Computed values

[r²SCAN+rVV10] Cl adsorbed on clean Au(100), coverage 8.9 nm⁻², surface area of 1.34 nm² per cell (remark: a rebuilt layer, which a real surface needn't reach): ⟨q_Bader⟩ before modification, lifted surface Au bonded to 4 added Cl = -0.04 e, mean Bader charge after the modification, lifted surface Au bonded to 4 Cl of the added atoms = 0.85 e, Au–Au distance prior to modification, averaged over the intact back bonds of a lifted surface Au that ends up bound to 4 added Cl = 2.898 Å, mean interatomic distance r(Au–Au) in the intact back bonds once the surface is modified, for a lifted surface Au with 4 added Cl attached = 3.519 Å
[r²SCAN+rVV10] initially bare anatase TiO2(001), after adsorbing 5.5 HF per nm², 1.28 nm² cell (remark: a rebuilt layer, which a real surface needn't reach; the starting surface has a lower form): average Bader charge, before surface modification, on surface O atoms that receive 2 added H = -1.10 e, mean net atomic charge (Bader) after modification, surface O with 2 added H neighbors = -1.22 e, mean d(O–Ti) of intact back bonds, pre-modification, surface O receiving 2 added H = 1.968 Å, mean O–Ti back-bond length after modification, intact back bonds of surface O bonded to 2 added H = 2.124 Å
[r²SCAN+rVV10] initially bare α-Al2O3(1-102), after adsorbing 4.1 HBr per nm², 1.22 nm² cell: average Bader charge, before surface modification, on surface O atoms that receive 1 added H = -1.70 e, mean net atomic charge (Bader) after modification, surface O with 1 added H neighbors = -1.55 e, mean d(O–Al) of intact back bonds, pre-modification, surface O receiving 1 added H = 1.845 Å, mean O–Al back-bond length after modification, intact back bonds of surface O bonded to 1 added H = 1.951 Å
[r²SCAN+rVV10] rearranged form of bare monoclinic ZrO2(001), after replacing 0.9 O per nm² by S, surface area of 1.07 nm² per cell: average Bader charge, before surface modification, on surface Zr atoms that receive 1 added S = 2.62 e, mean net atomic charge (Bader) after modification, surface Zr with 1 added S neighbors = 2.57 e, mean d(Zr–O) of intact back bonds, pre-modification, surface Zr receiving 1 added S = 2.104 Å, mean Zr–O back-bond length after modification, intact back bonds of surface Zr bonded to 1 added S = 2.097 Å
[r²SCAN+rVV10] initially bare Si0.5Ge0.5(100), with buckled dimers (p(2×2)), after adsorbing 0.8 O per nm², 1.23 nm² cell (remark: a rebuilt layer, which a real surface needn't reach; one random arrangement of the alloy): average Bader charge, before surface modification, on surface Si atoms that receive 1 added O = 0.04 e, mean net atomic charge (Bader) after modification, surface Si with 1 added O neighbors = 0.91 e, bond distance before modification, averaged over the intact back bonds to the Ge and Si neighbors of surface Si that goes on to bind 1 added O = 2.421 Å, mean bond length of the unbroken Si–Ge and Si–Si backbonds after surface modification (surface Si bound to 1 of the added O atoms) = 2.387 Å
[r²SCAN+rVV10] HF-treated MoO3(010) (alpha phase, bare before treatment, 5.4 molecules adsorbed per nm²), surface area of 1.29 nm² per cell (remark: a rebuilt layer, which a real surface needn't reach; the slab may be too thin): ⟨q_Bader⟩ before modification, lifted surface O bonded to 3 added H = -1.05 e, mean Bader charge after the modification, lifted surface O bonded to 3 H of the added atoms = -1.19 e
[r²SCAN+rVV10] initially bare GaN(10-10) surface at HBr coverage of 4.1 nm⁻², surface area of 0.99 nm² per cell: average Bader charge, before surface modification, on surface N atoms that receive 1 added H = -1.59 e, mean net atomic charge (Bader) after modification, surface N with 1 added H neighbors = -1.51 e, mean d(N–Ga) of intact back bonds, pre-modification, surface N receiving 1 added H = 1.858 Å, mean N–Ga back-bond length after modification, intact back bonds of surface N bonded to 1 added H = 1.937 Å
[r²SCAN+rVV10] initially clean GaAs(110) after adsorption of 3.0 Cl atoms per nm², surface area of 1.35 nm² per cell (remark: a rebuilt layer, which a real surface needn't reach): average Bader charge, before surface modification, on surface Ga atoms that receive 1 added Cl = 0.70 e, mean net atomic charge (Bader) after modification, surface Ga with 1 added Cl neighbors = 0.89 e, mean d(Ga–As) of intact back bonds, pre-modification, surface Ga receiving 1 added Cl = 2.438 Å, mean Ga–As back-bond length after modification, intact back bonds of surface Ga bonded to 1 added Cl = 2.431 Å
[r²SCAN+rVV10] initially bare 4H-SiC(11-20), after adsorbing 3.7 HCl per nm², 1.07 nm² cell: average Bader charge, before surface modification, on surface C atoms that receive 1 added H = -2.78 e, mean net atomic charge (Bader) after modification, surface C with 1 added H neighbors = -2.24 e, mean d(C–Si) of intact back bonds, pre-modification, surface C receiving 1 added H = 1.799 Å, mean C–Si back-bond length after modification, intact back bonds of surface C bonded to 1 added H = 1.859 Å